Simulation summary

Task: estimate the CCSD(T)//ωB97X-D3(BJ) result for the gas-phase dissociation SiMe3(OAc) → SiMe3 + OAc (remark: not checked against measurements).
Answer: 0 K bond dissociation energy 5.36 eV

Task: estimate the B2GP-PLYP-D3(BJ)//ωB97X-D3(BJ) result for the gas-phase dissociation V(NtBu)I3 → VI3 + NtBu (remark: not checked against measurements; the double hybrid and the other functionals disagree; an electronic state is unsure).
Answer: 0 K bond dissociation energy 5.81 eV

Task: estimate the B2GP-PLYP-D3(BJ)//ωB97X-D3(BJ) result for the gas-phase dissociation V(O)Et3 → V(O)Et2 + C2H5 (remark: not checked against measurements).
Answer: 0 K bond dissociation energy 2.38 eV

Task: estimate the r2SCAN-D4//ωB97X-D3(BJ) result for the gas-phase dissociation MoCl5(thf) → MoCl4(thf) + Cl (thf: tetrahydrofuran) (remark: not checked against measurements).
Answer: 0 K bond dissociation energy 2.10 eV

Q: What does B2GP-PLYP-D3(BJ)//ωB97X-D3(BJ) give for the dissociation of gaseous Co(CF3)(CO)3 into Co(CO)3 and CF3 (remark: not checked against measurements; the double hybrid and the other functionals disagree; a ground state's spin is unsure; spin-contaminated)?
A: The 0 K bond dissociation energy is 2.93 eV.

Q: What does CCSD(T)//ωB97X-D3(BJ) give for the gas-phase dissociation ScH(NMe2)2 → ScH(NMe2) + NMe2 (remark: not checked against measurements)?
A: The 0 K bond dissociation energy is 4.04 eV.

Q: What does ωB97M-V//ωB97X-D3(BJ) give for the gas-phase dissociation Ni(dmae)2 → Ni(dmae) + dmae (dmae: 2-dimethylaminoethoxo) (remark: not checked against measurements; the double hybrid and the other functionals disagree)?
A: The 0 K bond dissociation energy is 4.45 eV.

Task: estimate the ωB97M-V//ωB97X-D3(BJ) result for the gas-phase dissociation YCl3(PMe3) → YCl3 + PMe3 (remark: not checked against measurements).
Answer: 0 K bond dissociation energy 1.44 eV